First-principles data

At the r²SCAN level, Ba3TiMoO8 [R3m] shows an electron effective mass in the ab plane of 9.2 mₑ and an electron effective mass along the c axis of 6.5 mₑ.

At the r2SCAN + SOC level, C12H28O4P2Se4 [P-1] shows a hole-band spin splitting of 0.00 meV, a valence-band spin-splitting coefficient α of 0.00 eV Å, a CB spin splitting of 0.00 meV and a linear spin-splitting coefficient of the conduction band of 0.00 eV Å.

According to r2SCAN+rVV10, Rb3Pa2PuTe6 [C2/m] has a minimum Pa–Te interatomic distance of 3.14 Å, a minimum Pu–Te interatomic distance of 3.21 Å and a minimum Rb–Te interatomic distance of 3.59 Å.

According to r2SCAN+rVV10, LaPmBr5 [P21/m] has an E_f of -2.16 eV per atom.

At the r²SCAN level, Sc3Pd2Al9 [Immm] shows an optical reflectivity R at 450 nm of 54 %, an optical reflectivity R at 550 nm of 57 %, an optical reflectivity R at 633 nm of 59 % and an optical reflectivity R at 650 nm of 60 %.

At the r²SCAN level, Ag4Al [P213] shows an electron occupation of the 4d subshell per silver atom of 9.8, a centroid of the occupied Ag 4d PDOS (E_F = 0) of -5.02 eV, an electron occupation of the 3p subshell per aluminum atom of 2.8 and a centroid of the occupied Al 3p PDOS (E_F = 0) of -3.21 eV.

According to r²SCAN, MgCuP [Pnma] has an energy offset between the first and second valence bands of 0.07 eV.

At the r²SCAN level, RbBeVO4 [Pna21] shows an E_f of -2.67 eV per atom.

According to r²SCAN, CuNiSe4 [P21/c] has a mean atomic volume of 18.6 Å3/atom.

At the r2SCAN+rVV10 level, C14H11ClF3N [P-1] shows a band gap pressure coefficient of -34.7 meV/GPa, a calculated V(dE_g/dV) of 0.39 eV, a calculated logarithmic volume derivative of the minimum direct bandgap of 0.03 eV and a bulk modulus under hydrostatic loading of 11.1 GPa.

According to r²SCAN, NbON [P1] has an electron occupation of the 4d subshell per niobium atom of 2.6, a Nb 4d-band center vs. VBM (occupied states) of -4.04 eV, an electron occupation of the 2p subshell per oxygen atom of 4.8, an O 2p-band center vs. VBM (occupied states) of -3.64 eV, an electron occupation of the 2p subshell per nitrogen atom of 4.0 and a N 2p-band center vs. VBM (occupied states) of -2.59 eV.

At the r²SCAN level, RaSrAl4O8 [Imm2] shows a hole effective mass along c of 2.4 mₑ and an a-axis hole mass m_h,a of 13 mₑ.

According to r²SCAN, Ti3Ni2Ir [Cmmm] has a resistivity–mean free path product along the worst axis of 27.2 ×10⁻¹⁶ Ω m².

At the r²SCAN level, La2Pt3InSn4 [P-4m2] shows an average atomic basin volume of lanthanum from Bader analysis of 23.6 Å3, an average atomic basin volume of platinum from Bader analysis of 26.7 Å3, an average atomic basin volume of indium from Bader analysis of 21.8 Å3 and an average atomic basin volume of tin from Bader analysis of 21.6 Å3.

At the r²SCAN level, Sc5Ni4Au [P4/mmm] shows a resistivity–mean free path product along the worst axis of 8.47 ×10⁻¹⁶ Ω m².

According to r²SCAN, Zr2Pd2Ga3 [C2/m] has an average atomic basin volume of zirconium from Bader analysis of 15.1 Å3, an average atomic basin volume of palladium from Bader analysis of 19.6 Å3 and an average atomic basin volume of gallium from Bader analysis of 16.5 Å3.